Task: estimate the SCAN+rVV10 result for a Ni atom occupying a B lattice site (Ni_B) in cubic copper(I) tetracyanoborate (P-43m) (substitution level 1/4).
Answer: M_tot per cell 1 μ_B and maximum spin magnetic moment on a single atom 0.208 μ_B

Task: estimate the r²SCAN result for a Sn atom occupying a Sb lattice site (Sn_Sb) in tetragonal ScSbO4 (I41md) (substitution level 1/4).
Answer: M_tot per cell 0.927 μ_B and maximum spin magnetic moment on a single atom 0.188 μ_B

Task: estimate the r²SCAN result for a Ga atom occupying a Zn lattice site (Ga_Zn) in tetragonal zinc dibromide (I-42d) (substitution level 1/10).
Answer: M_tot per cell 1 μ_B and maximum spin magnetic moment on a single atom 0.333 μ_B

Task: estimate the r2SCAN+rVV10 result for an As atom occupying a Se lattice site (As_Se) in monoclinic PdSiS2Se (C2/m) (substitution level 1/6).
Answer: M_tot per cell 1 μ_B and maximum spin magnetic moment on a single atom 0.180 μ_B

Task: estimate the OFR2 result for an In atom occupying a Hf lattice site (In_Hf) in cubic La2Hf3O9 (I23) (substitution level 1/6).
Answer: M_tot per cell 1 μ_B and maximum spin magnetic moment on a single atom 0.389 μ_B

Task: estimate the r2SCAN+rVV10 result for Pb substituting for Na in Fr2NaRhF6 (Fm-3m) (1 in 4).
Answer: M_tot per cell 1 μ_B and maximum spin magnetic moment on a single atom 0.261 μ_B

Task: estimate the HSE result for a neutral Tl interstitial (Tl_i) in rhombohedral K2TlAsCl6 (R3) (30-atom supercell).
Answer: M_tot per cell 1 μ_B and maximum spin magnetic moment on a single atom 0.407 μ_B

Q: What does GGA-PBEsol give for a neutral Cs vacancy in CsBaIrH6 (F-43m) (72-atom cell)?
A: The M_tot per cell is 1 μ_B and the maximum spin magnetic moment on a single atom is 0.073 μ_B.

Q: What does DFT-LDA give for a neutral Hf vacancy defect (v_Hf) (18-fold site) in hexagonal Hf2Co12Si7 (P-6) (42-atom supercell) (remark: doubtful: the moment doesn't fit the electron count, so bands are partly filled on this k-mesh)?
A: The M_tot per cell is 1.416 μ_B and the maximum spin magnetic moment on a single atom is 0.145 μ_B.

Task: estimate the HSEsol result for a vanadium atom occupying a Sr lattice site in infinite-layer SrCuO2 (P4/mmm) (substitution level 1/8).
Answer: M_tot per cell 1 μ_B and maximum spin magnetic moment on a single atom 1.688 μ_B

Q: What does SCAN0 give for a neutral P interstitial (P_i) in hexagonal RaIn2P2 (P63/mmc) (30-atom supercell)?
A: The M_tot per cell is 1 μ_B and the maximum spin magnetic moment on a single atom is 0.257 μ_B.

Task: estimate the r²SCAN result for Cl substituting for O (next to 3 Lu) in La2LuScO6 (P-6m2) (1 in 24).
Answer: M_tot per cell 1 μ_B and maximum spin magnetic moment on a single atom 0.060 μ_B

Q: What does GGA-PBEsol give for In substituting for Si in Cs2SiF6 (Fm-3m) (1 in 4)?
A: The M_tot per cell is 0.998 μ_B and the maximum spin magnetic moment on a single atom is 0.105 μ_B.

Q: What does GGA-PBEsol give for an Ir atom occupying a W lattice site (Ir_W) in cubic tungsten(VI) oxide (Pm-3m) (substitution level 1/8) (remark: doubtful: the moment doesn't fit the electron count, so bands are partly filled on this k-mesh)?
A: The M_tot per cell is 2.333 μ_B and the maximum spin magnetic moment on a single atom is 0.766 μ_B.

Q: What does r²SCAN give for a neutral Cu vacancy defect (v_Cu) in triclinic KCu2BiCl6 (P-1) (30-atom supercell)?
A: The M_tot per cell is 1 μ_B and the maximum spin magnetic moment on a single atom is 0.195 μ_B.

Q: What does TM give for a Ti atom occupying a Bi lattice site (Ti_Bi) in rhombohedral bismuth(III) selenide (R-3c) (substitution level 1/12)?
A: The M_tot per cell is 1 μ_B and the maximum spin magnetic moment on a single atom is 0.788 μ_B.

Q: What does r²SCAN give for a B atom occupying a Si lattice site (B_Si) in trigonal magnesium orthosilicate (P-3m1) (substitution level 1/6)?
A: The M_tot per cell is 1 μ_B and the maximum spin magnetic moment on a single atom is 0.252 μ_B.

Task: estimate the r²SCAN result for a Sb atom occupying a Se lattice site (Sb_Se) in a sheet of MoSSe (substitution level 1/12).
Answer: M_tot per cell 1 μ_B and maximum spin magnetic moment on a single atom 0.217 μ_B

Q: What does HSE give for a Pt atom occupying a Ni lattice site (Pt_Ni) in cubic Ir7Ni (Fm-3m) (substitution level 1/4) (remark: doubtful)?
A: The M_tot per cell is 9.412 μ_B and the maximum spin magnetic moment on a single atom is 1.323 μ_B.

Q: What does HSE give for a Pd atom occupying a Zn lattice site (Pd_Zn) in zincblende zinc sulphide (substitution level 1/16)?
A: The M_tot per cell is 2 μ_B and the maximum spin magnetic moment on a single atom is 0.997 μ_B.

Task: estimate the AM05 result for a Re atom occupying a Mg lattice site (Re_Mg) in wurtzite-derived Mg2PN3 (substitution level 1/16).
Answer: M_tot per cell 2.999 μ_B

Task: estimate the rVV10 result for an As atom occupying a Se lattice site (As_Se) (site 3 of 3) in hexagonal In4Se3S (P63mc) (substitution level 1/18) (remark: doubtful).
Answer: M_tot per cell 0.110 μ_B and maximum spin magnetic moment on a single atom 0.028 μ_B

Task: estimate the PBEsol+U result for trigonal Mg2Zn5FeSe4Te4 (P3m1) (long dopant–dopant distance).
Answer: M_tot per cell 8.001 μ_B and maximum spin magnetic moment on a single atom 3.575 μ_B

Q: What does HISS give for a Rh atom occupying a Pb lattice site (Rh_Pb) in tetragonal lead monoxide (P4/nmm) (substitution level 1/16)?
A: The M_tot per cell is 1 μ_B and the maximum spin magnetic moment on a single atom is 0.680 μ_B.

Q: What does GGA-PBEsol give for O substituting for N (site 3 of 3) in Ga4Al2N5P (R3) (1 in 10) (remark: doubtful: the moment doesn't fit the electron count, so bands are partly filled on this k-mesh)?
A: The M_tot per cell is 0.871 μ_B and the maximum spin magnetic moment on a single atom is 0.107 μ_B.

Task: estimate the HISS result for a neutral O vacancy defect (v_O) (3-fold site) in rhombohedral CeC3O6H3 (R3m) (26-atom supercell).
Answer: M_tot per cell 2 μ_B and maximum spin magnetic moment on a single atom 0.951 μ_B

Q: What does r2SCAN+D3(BJ) give for S substituting for I in CaI2 (R-3m) (1 in 24)?
A: The M_tot per cell is 1 μ_B.

Task: estimate the GGA-PBEsol result for a Co atom occupying a Hf lattice site (Co_Hf) in orthorhombic-II hafnia (doped with 25% cobalt).
Answer: M_tot per cell 1 μ_B and maximum spin magnetic moment on a single atom 0.693 μ_B

Q: What does DFT-LDA give for a neutral Ge vacancy defect (v_Ge) in hexagonal GeSi2 (P63/mmc) (36-atom supercell) (remark: doubtful: the moment doesn't fit the electron count, so bands are partly filled on this k-mesh)?
A: The M_tot per cell is 0.700 μ_B and the maximum spin magnetic moment on a single atom is 0.252 μ_B.

Task: estimate the GGA-PBEsol result for Ta substituting for Lu in Lu2Si2O7 (C2/m) (25% Ta).
Answer: M_tot per cell 2 μ_B and maximum spin magnetic moment on a single atom 0.939 μ_B

Task: estimate the GGA-PBEsol result for a neutral Cd vacancy defect (v_Cd) (next to 4 S) in tetragonal Cd5S4Se (I-4) (30-atom supercell) (remark: doubtful).
Answer: M_tot per cell 0.448 μ_B and maximum spin magnetic moment on a single atom 0.041 μ_B

Q: What does GGA-PBEsol give for neutral Te on the Mn site (Te_Mn) in orthorhombic RbCuMnTe2 (Imm2) (30-atom supercell) (remark: doubtful: it relaxed to a cell whose proportions differ from the given one's by over 8%)?
A: The M_tot per cell is 5.001 μ_B and the maximum spin magnetic moment on a single atom is 3.825 μ_B.